Simulation summary

triclinic K8(H6TeO6)(P8O24)·2H2O in P-1; r2SCAN meta-GGA; number of electrons in occupied 3p states per K atom 6.0; K 3p-band center vs. VBM (occupied states) -10.51 eV; number of electrons in occupied 1s states per H atom 0.3; H 1s-band center vs. VBM (occupied states) -6.10 eV; number of electrons in occupied 3p states per P atom 1.2; P 3p-band center vs. VBM (occupied states) -5.20 eV
orthorhombic TaVB3 in Cmcm; r2SCAN meta-GGA; E_form -0.8 eV atom⁻¹
orthorhombic MgPt2Sn2 in Pmmn; r2SCAN meta-GGA; L* value 82; CIELAB a* 0.00; b* (CIELAB color) 11; C* 11
orthorhombic CsSr2UO5 in Immm; r2SCAN+U; cell volume per atom 18 Å^3/atom
cubic Rb4KPd3F12 in Im-3m; r2SCAN meta-GGA; E_form -2.3 eV atom⁻¹
triclinic Li5VO4 in P-1; r2SCAN+U; number of electrons in occupied 3d states per V atom 3.2; V 3d-band center vs. VBM (occupied states) -2.28 eV; number of electrons in occupied 2p states per O atom 5.3; O 2p-band center vs. VBM (occupied states) -3.54 eV
monoclinic Ba2ScWO6 in C2/m; r2SCAN+U; avg. Bader charge (Ba) 1.61 e; avg. Bader charge (Sc) 2.02 e; avg. Bader charge (W) 2.83 e; avg. Bader charge (O) -1.34 e
rhombohedral Ba3Ni7B2 in R-3m; r2SCAN meta-GGA; optical reflectivity R at 450 nm 50 %; optical reflectivity R at 550 nm 51 %; optical reflectivity R at 633 nm 51 %; optical reflectivity R at 650 nm 51 %